Computed values

formula & space group & case & theory & result \\
\hline
GaZr$_6$Sb & Pm$\bar{3}$, #200 & - & LAK & mean density of states in a window of roughly ±0.2 eV centred on E$_F$ 1.200 states/eV per atom \\
Si$_5$C & I$\bar{4}$m2, #119 & ε$_{biax}$ = +2.25% in the (001) plane & GFN1-xTB (tight binding) & mean density of states in a window of roughly ±0.2 eV centred on E$_F$ 0.046 states/eV per atom; strain energy E$_s$ 9.456 meV per atom; mean in-plane stress σ$_∥$ (positive = tensile) 3.778 GPa \\
GaInAsSb & P4mm, #99 & (001)-plane biaxial strain: +1.5%, cell clamped out of plane & DFT (LDA) & mean density of states in a window of roughly ±0.2 eV centred on E$_F$ 0.381 states/eV per atom; mean magnitude of the group velocity on the Fermi surface 7.851 10⁵ m/s; strain energy E$_s$ 4.258 meV per atom; mean in-plane stress σ$_∥$ (positive = tensile) 1.773 GPa \\
PtNiCuAl3 & P4mm & - & AM05 & mean density of states in a window of roughly ±0.2 eV centred on E$_F$ 0.311 states/eV per atom \\
AlPt$_2$Sc$_3$ & Immm, #71 & ε$_{biax}$ = -3% in the (001) plane & vdW-DF3-opt1 & mean density of states in a window of roughly ±0.2 eV centred on E$_F$ 0.624 states/eV per atom; strain energy E$_s$ 20.54 meV per atom; mean in-plane stress σ$_∥$ (positive = tensile) -6.011 GPa \\
Zr4CN & I-4m2 & - & r2SCAN+SOC & mean density of states in a window of roughly ±0.2 eV centred on E$_F$ 0.437 states/eV per atom \\
anti-rutile Ti$_2$N & - & ε$_{biax}$ = -3% in the (110) plane & DFT (LDA) & mean density of states in a window of roughly ±0.2 eV centred on E$_F$ 0.464 states/eV per atom; strain energy E$_s$ 39.40 meV per atom; mean in-plane stress σ$_∥$ (positive = tensile) -18.61 GPa \\
YZn2Al & Amm2 & - & DFT (LDA) & mean density of states in a window of roughly ±0.2 eV centred on E$_F$ 0.360 states/eV per atom \\